First-principles data

Q: What does vdW-DF-cx give for Sr4AsI5 in #10?
A: The E_form is -1.61 eV/atom.

Task: estimate the r2SCAN+rVV10 result for VAgCs2Te4 in #70.
Answer: E_form -0.75 eV/atom

Q: What does DFT (LDA) give for Rh3Ru3LaAs4 in #187?
A: The E_form is -0.58 eV/atom.

Q: What does hybrid DFT (HSE06) give for AlGaCu2O4 in #7?
A: The E_form is -1.67 eV/atom.

Q: What does DFT (r2SCAN) give for Ti4Ge3Sb5 in #111?
A: The E_form is -0.41 eV/atom.

Q: What does DFT (r2SCAN) give for ZnMg2O3 in #12?
A: The E_form is -2.51 eV/atom.

Task: estimate the r2SCAN+rVV10 result for In5Rh4K in #129.
Answer: E_form -0.40 eV/atom

Q: What does DFT-PBEsol give for Hf2LaN3 in #71?
A: The E_form is -1.73 eV/atom.